BEEF-vdW predicts that Ba4In2O [I41/amd, tetragonal] has a DOS near E_F (about ±0.4 eV) of 0.393 states/eV per atom.